{"compound": "TiNb3", "space_group": "Fm-3m", "system": "Zr substituting for Ti, 1 in 8", "method": "PET-OMat-S (machine-learned potential)", "substitution energy [eV]": 0.2}
{"compound": "CaO4Cl2", "space_group": "Ccce", "system": "sheet, 2 layers", "method": "rMS-RPBEl", "electron affinity [eV]": 1.1}